SrAg2Ge2 (I4/mmm) / optB88-vdW / density of states within about 0.2 eV of the Fermi level: 0.321 states/eV per atom
TaZrCN (P3m1), -2.4% uniaxial strain along [1-100] / PBE / density of states within about 0.2 eV of the Fermi level: 0.712 states/eV per atom / mean Fermi velocity: 3.006 10⁵ m/s / energy relative to the unstrained cell: 8.515 meV/atom / uniaxial stress, positive in tension: -9.847 GPa
TiMoHf2 (Fm-3m) / revPBE / density of states within about 0.2 eV of the Fermi level: 2.039 states/eV per atom / mean Fermi velocity: 3.149 10⁵ m/s / largest spin moment on one atom: 0.000 μB / spin polarisation near the Fermi level: 27.46 %
NiAs-type PtSb / PBE / density of states within about 0.2 eV of the Fermi level: 0.486 states/eV per atom
ordered Ta0.5Nb0.5W2 (F-43m) / WC / density of states within about 0.2 eV of the Fermi level: 1.045 states/eV per atom
Fe2BiAsO6 (R3), +3% equibiaxial strain in (0001), other strain components zero / PBEsol / density of states within about 0.2 eV of the Fermi level: 0.440 states/eV per atom / spin polarisation near the Fermi level: -98.21 % / largest spin moment on one atom: 3.534 μB / mean in-plane stress, positive in tension: 8.048 GPa
MnCuCd2 (P4/mmm) / r2SCAN / density of states within about 0.2 eV of the Fermi level: 0.381 states/eV per atom / mean Fermi velocity: 7.474 10⁵ m/s / spin polarisation near the Fermi level: -31.04 % / largest spin moment on one atom: 3.951 μB
Hg2PCl (P3m1), in the unit cell of Cd2PCl / LDA / density of states within about 0.2 eV of the Fermi level: 0.146 states/eV per atom
SbTe (Fm-3m) / LDA (VWN) / density of states within about 0.2 eV of the Fermi level: 0.664 states/eV per atom / mean Fermi velocity: 13.39 10⁵ m/s
C15 HfCo2 (Fd-3m), +3% uniaxial strain along [001] / PBE / density of states within about 0.2 eV of the Fermi level: 1.284 states/eV per atom / spin polarisation near the Fermi level: -46.31 % / largest spin moment on one atom: 0.799 μB / energy relative to the unstrained cell: 6.610 meV/atom / uniaxial stress, positive in tension: 5.286 GPa
NbTaCo2 (P4/mmm) / PBE (remark: doubtful) / density of states within about 0.2 eV of the Fermi level: 0.708 states/eV per atom / spin polarisation near the Fermi level: 15.15 % / resistivity times mean free path, ρλ (along c): 12.86 10⁻¹⁶ Ω m²
PdTeSe (P3m1), +3% biaxial strain in the (0001) plane, other dimensions held / PBE / density of states within about 0.2 eV of the Fermi level: 0.445 states/eV per atom